Calculated properties

compound; symmetry; case; method; remark; result
TiSi2(001) (Strukturbericht C54, clean surface); -; "N atom (in C8H21N2Si; bonded to H, C and Si, and to Ti of the surface; one of 2 alike) of reacted SiH2(NHtBu)2 (split into C8H21N2Si (on Si and Ti) and H (on Si)), 0.64 nm⁻² coverage"; r2SCAN ΔSCF on r2SCAN+rVV10 geometries; "its lab check passed, but had no case like this; the thin slab distorts; the surface is metastable, as it has a lower form; other products may be lower"; N 1s core-level binding energy relative to EF (calibrated against one experimental peak) 399.13 eV
the reaction Ti(NH2)(Cp)* → Ti(Cp)* + NH2* on N/Ti-terminated TiN(100); -; -; rev-vdW-DF2; -; "Ti-N separation at the saddle point for the dissociating bond 3.25 Å; imaginary frequency of the transition state (magnitude, rigid slab) 139 cm⁻¹; Bader charge on the adsorbate in the transition state (net) -0.10 e; ΔE_ZPE‡ for the forward reaction -0.02 eV"
gas-phase conversion of SiHCl3 to SiH3SiHCl2 via silylation by Si2H6 with release of SiH3Cl; -; -; r2SCAN-D4//ωB97X-D3(BJ); not checked against measurements; enthalpy change of the reaction at 298 K 10.3 kJ/mol
the reaction SiF2CH3* → SiFCH3* + F* on Si-terminated NbSi2(10-12); -; -; harmonic transition-state theory on optB88-vdW//rev-vdW-DF2; the same calculation in rev-vdW-DF2 missed its lab check on barriers; "log10(kf/s⁻¹) at 200 °C 8.1; log10(kf/s⁻¹) at 300 °C 8.9; log10(kf/s⁻¹) at 400 °C 9.4; log10 of the reverse rate constant in s⁻¹ at 300 °C, per site at unit coverages 11.4"
the reaction COOH* → CO2* + H* on Al-terminated θ-CuAl2(001); -; -; harmonic transition-state theory on RPBE//rev-vdW-DF2; -; "log10(kf/s⁻¹) at 200 °C 5.0; log10(kf/s⁻¹) at 300 °C 6.3; log10(kf/s⁻¹) at 400 °C 7.3; log10 of the reverse rate constant in s⁻¹ at 300 °C, per site at unit coverages 1.4"
gas-phase dissociative electron attachment e⁻ + InH3(PMe3) → InH2(PMe3)⁻ + H; -; -; PBE0-D3(BJ)//ωB97X-D3(BJ); not checked against measurements; thermodynamic threshold energy at 0 K 2.14 eV
a-InGaZnO (In:Ga:Zn = 4:2:3); -; Zn atom (bonded to 4 O at 1.94 to 2.08 Å), defect-free, melt-quenched sample 6; LAK on r2SCAN geometries; "such values missed their lab check; a learned potential made the glass"; C_Q (e²qQ/h) of ⁶⁷Zn -21.1 MHz
gaseous MoO(NH2)2; -; name: diamidooxomolybdenum; binary-encounter-Bethe (BEB) theory on Hartree-Fock orbitals with an ωB97M-V threshold; "not checked against measurements; Hartree-Fock's electronic state may differ from DFT's; a ground state's spin is unsure"; "⟨σ_ion v⟩ for Maxwellian electrons at kT_e = 2 eV 7.4e-16 m³/s; ⟨σ_ion v⟩ for Maxwellian electrons at kT_e = 3 eV 3.9e-15 m³/s; ⟨σ_ion v⟩ for Maxwellian electrons at kT_e = 5 eV 1.9e-14 m³/s; ⟨σ_ion v⟩ for Maxwellian electrons at kT_e = 10 eV 8.3e-14 m³/s"
w-Ga0.75Sc0.25N:Gd with Gd at 2.08% of cation sites; -; stress-free, Ga35Sc12GdN48 SQS supercell, one configuration; DFT-LDA; not checked against measurements; "clamped static relative permittivity perpendicular to the c axis 10.84; static dielectric constant along c at fixed strain 13.17"
gaseous GeH2; -; -; PBE0-D3(BJ); -; "dipole moment μ 0.24 D; HOMO level -6.96 eV; calculated H-L gap 3.93 eV; zero-point vibrational energy (ZPVE) 28.4 kJ/mol; molar entropy under standard conditions of pressure, 298 K 220 J/(mol K); harmonic wavenumber of the most intense infrared absorption 1917 cm⁻¹"
Sn on Ga's site with added H near the interface of amorphous Al2O3 on amorphous InGaZnO4; -; 6.9 Å into the amorphous InGaZnO4 from interface 1; r2SCAN meta-GGA; "one site in one model; this method missed its lab check"; "r(O-H) at charge +2 0.992 Å; harmonic wavenumber of the O-H stretching vibration for charge state +2 3189 cm⁻¹; anharmonic O–H stretch-mode frequency at charge state +2 2846 cm⁻¹; harmonic O-D bond-stretching wavenumber, charge state q = +2 2322 cm⁻¹; anharmonic O-D stretching frequency, charge state +2 2143 cm⁻¹"
C (carbon); Fd-3m; substitutional S, net charge: +1, unpaired electrons: 1; HSE06 hybrid DFT; "from a small supercell, whose images affect the defect strongly; the force constants are rough"; "S–C stretching force constant for the 3 nearest C neighbors 20.4 eV/Å²; bond-stretching force constant k between S and its 4th closest C atom 11.8 eV/Å²"
bare Si(100), with buckled dimers (p(2×2)); -; "Mo atom (in Cl2MoO; bonded to O and 2 Cl, and to Si of the surface) of reacted MoOCl4 (split into Cl2MoO (on Si) and 2 × Cl (on Si)), coverage 0.85 per nm²"; r2SCAN ΔSCF on r2SCAN+rVV10 geometries; "not checked against measurements; other products may be lower; less sure for a transition metal in a compound"; initial-state part of the Mo 3d5/2 shift (relative to Mo bonded to O and 4 Cl in gaseous MoOCl4) -3.03 eV
two-step thermal ALD of PtSi on the Si termination of PtSi(011) (axis convention b < a < c) with the Pt(CH3)2(CO)2 half-cycle followed by the Si3H8 half-cycle; -; doses: 10 Pa for 2 s then 100 Pa for 10 s, with 5 s purges; a mean-field microkinetic model on RPBE//rev-vdW-DF2 (worse than guessing on published processes); "this model missed its lab check; growth from the precursor alone may be false; the model has no sink for the precursor's carbon, so any that stays limits growth; saturation is unsure, as dense layers rebuild the surface; unlimited, CVD-like growth from an endless supply of gas, with solid C favoured"; "net Pt deposition per ALD cycle at 400 °C 0.77 atoms/nm²; net Si deposition per ALD cycle at 400 °C 0.76 atoms/nm²"
elementary step CH3CH2CH2CH* + * → CH3CH2CH2C* + H* on tetragonal WSi2(112) with Si termination; -; -; harmonic transition-state theory on optB88-vdW//rev-vdW-DF2; the same calculation in rev-vdW-DF2 missed its lab check on barriers; "log10(kf/s⁻¹) at 200 °C 6.4; log10(kf/s⁻¹) at 300 °C 7.6; log10(kf/s⁻¹) at 400 °C 8.4; log10 of the reverse rate constant in s⁻¹ at 300 °C, per site at unit coverages 3.4"
wurtzite AlN with 25% Ca and 12.5% Ta on the cation sublattice; -; zero stress, one Al30Ca12Ta6N48 SQS supercell, coherent switching path through the planar layered-hexagonal structure; DFT-LDA; "the same calculation in r2SCAN+rVV10 missed its lab check; real films switch at far lower fields"; "forward intrinsic coercive field (maximum-slope estimate from the switching path) 16.3 MV/cm; Ec (intrinsic, max. path slope, backward) 12.4 MV/cm"
gaseous BaH2⁻; -; doublet, anion of: barium dihydride; ωB97X-D3(BJ); -; "centre-to-ligand Ba–H distance 2.376 Å; bond angle ∠(H–Ba–H) 113 °"
adsorbed BHI on Mo(321); -; -; rev-vdW-DF2; -; "q_Bader(ads) -0.79 e; change in work function due to adsorption of one adsorbate per 1.11 nm² -0.07 eV; largest harmonic frequency of the adsorbed species 1856 cm⁻¹"
surface-hydroxylated bixbyite In2O3(111) (3.4 × 10¹⁴ bridging OH/cm²) after HCl uptake of 2.3 × 10¹⁴ cm⁻²; -; removal of one surface atom as H2O(g), in-plane supercell area: 1.78 nm2; RPBE//r2SCAN+rVV10; "not checked against measurements; a rebuilt layer, which a real surface needn't reach; an upper bound"; removal energy of the most easily removed site found, with surface species providing any ligands 0.33 eV
S-substitutional Nb in freestanding ML 2H-MoS2; -; -; HSE06 hybrid DFT; such sites, shapes and spins missed their lab check; "spin magnetic moment per supercell, charge state +1 0.0 μ_B; separation between the Nb atom and its closest neighbour, Mo, for q = +1 2.55 Å; Bader net charge on niobium in charge state +1 1.07 e; spin magnetic moment per supercell, charge state 0 1 μ_B; separation between the Nb atom and its closest neighbour, Mo, for q = 0 2.62 Å; Bader net charge on niobium in charge state 0 0.99 e"
a-InGaZnO (In:Ga:Zn = 1:3:6); -; "Ga atom (with a share of the trapped electrons; neighbours O at 1.91, 1.92 and 1.96 Å; nearest metal Zn at 2.49 Å; 1.54 Å from the defect) at an O vacancy holding one H (charge -1; as H on metal; the missing O was bonded to 1 Ga and 2 Zn; nearest metals Ga at 1.5 Å, Zn at 1.7 Å, Zn at 1.8 Å, Zn at 2.7 Å and Ga at 3.3 Å)"; r2SCAN meta-GGA; "such values missed their lab check; a learned potential made the glass; metals trap two of the electrons, and in HSE06 such forms are almost never as stable as charge +1"; "gallium-71 quadrupolar coupling C_Q -22.8 MHz; asymmetry parameter η of the electric field gradient tensor 0.39"
reaction Ta(NH3)Cp(CO)* → TaCp(CO)* + NH3* on N-terminated ε-TaN(10-11); -; -; harmonic transition-state theory on optB88-vdW//rev-vdW-DF2; "the same calculation in rev-vdW-DF2 missed its lab check on barriers; the barrier may be far too high, as the path may not begin at the reactant's lowest pose"; "log10(kf/s⁻¹) at 200 °C 9.0; log10(kf/s⁻¹) at 300 °C 10.0; log10(kf/s⁻¹) at 400 °C 10.6; log10 of the reverse rate constant in s⁻¹ at 300 °C, per site at unit coverages 0.4"
Ti at the Σ11 (113)[1-10] symmetric tilt grain boundary in fcc Rh; -; one solute atom per 0.84 nm²; r2SCAN meta-GGA; only its sign was checked against measurements; "ΔW_sep per solute atom (Rice-Wang), solute at the most stable site of either fracture surface, negative for embrittlement -0.06 eV; segregation-induced change in ideal work of fracture per unit area, solute at its most stable site on either fracture surface -0.01 J m⁻²"
gas-phase dissociative electron attachment e⁻ + TiCl3(SMe) → TiCl2(SMe) + Cl⁻; -; -; ωB97M-V//ωB97X-D3(BJ); "not checked against measurements; unsure, as CCSD(T) disagrees"; thermodynamic threshold energy at 0 K 0.24 eV
a-InGaZnO4 (cooling rate 270 K/ps); -; Ga atom (bonded to 5 O at 1.86 to 1.98 Å), defect-free, melt-quenched sample 5; r2SCAN meta-GGA; "such values missed their lab check; a learned potential made the glass"; "gallium-71 quadrupolar coupling C_Q -11.0 MHz; asymmetry parameter η of the electric field gradient tensor 0.69"
pair of neutral Ge and Cs atoms in vacuum; -; different orbitals for different spins, lowest state found; scalar-relativistic r2SCAN; -; "⟨S^2⟩ at 0.3 Å separation 3.76; ⟨S^2⟩ at 0.35 Å separation 0.75; ⟨S^2⟩ at 0.4 Å separation 3.75; ⟨S^2⟩ at 0.45 Å separation 3.75; ⟨S^2⟩ at 0.5 Å separation 1.75; ⟨S^2⟩ at 0.6 Å separation 8.75"
GaAs (space group F-43m) doped with 8.1×10²⁰ cm⁻³ Si occupying 3.7% of the As sublattice; -; neutral dopants arranged periodically, fixed undoped r2SCAN cell, without spin-orbit interaction; LAK on r2SCAN geometries; not checked against measurements; VBM position above EF in the charged, jellium-compensated undoped cell with the same hole count 0.246 eV
the gas-phase reaction ZrF(OMe)3 → ZrF(OMe)2 + OMe; -; -; a collision-limit estimate on PBE0-D3(BJ); not checked against measurements; "common logarithm of an upper bound on the high-pressure-limit rate constant in s⁻¹ at 200 °C -30.1; common logarithm of an upper bound on the high-pressure-limit rate constant in s⁻¹ at 300 °C -21.3; common logarithm of an upper bound on the high-pressure-limit rate constant in s⁻¹ at 400 °C -15.1"
ZnO (zinc oxide); P63mc; I1 stacking fault on (0001), 2% in-plane biaxial tension (strain); r2SCAN meta-GGA; not checked against measurements; fault energy per unit area 51.0 mJ/m²
interstitial H in non-crystalline In-Zn oxide of metal ratio In:Zn = 2:1; -; OH species in charge state +1, O–Zn bond length 1.96 Å, O–In bond length 2.07 Å, nonbonded H···O 1.58 Å to the next O; r2SCAN meta-GGA; "a learned potential made the glass; this method's wavenumbers just missed their lab check"; "O-H stretching frequency in the harmonic approximation 2916 cm⁻¹; d_O-H 1.004 Å; net atomic charge of H from Bader analysis 0.61 e"
antipolar orthorhombic (Pbca) HfO2 with Ta on 12.5% of the cation sites and charge-compensating vacancies on 3.12% of the cation sites; -; stress-free, Hf27Ta4O64 SQS supercell, one configuration; DFT-LDA; not checked against measurements; E − E_Pca2_1 -19.3 meV per formula unit
cubic rocksalt (B1) AlN with magnesium and vanadium substituting 4.17% and 2.08% of the cations, respectively; -; stress-free, Al45Mg2VN48 SQS supercell, one configuration; DFT-LDA; not checked against measurements; lattice parameter a 4.024 Å